First-principles data

MFM capacitor at 0 V (ferroelectric: Pca21 Hf0.5Zr0.5O2 (001), both electrodes: Si-terminated CoSi2 (001)), 8 cation planes thick, ordered alloy, fluorite-type CoSi2 strained to fit the film, abrupt single-domain model, polarization counted from cubic fluorite, with 1/2 O removed and 1/2 F added for each outermost cation at its top interface, polarized toward the top interface, at the interface that the polarization points toward
functional: r2SCAN+rVV10
remark: not checked against measurements; the electrode is strained by up to 5.1%
surface density of contacts between the film's Zr and the electrode's Si: 15.1 per nm²
smallest interatomic separation between film-side Zr and electrode-side Si: 2.89 Å
avg. contact length, film Zr to electrode Si: 2.95 Å